Simulation summary

tetragonal titanium zirconium nitride (Ti4ZrN4) (I4/m) by r2SCAN → lowest optical phonon at the zone centre (negative if imaginary) 184.9 cm⁻¹
AgIn2BiS2 (I-4m2) by PBEsol → bulk modulus 50 GPa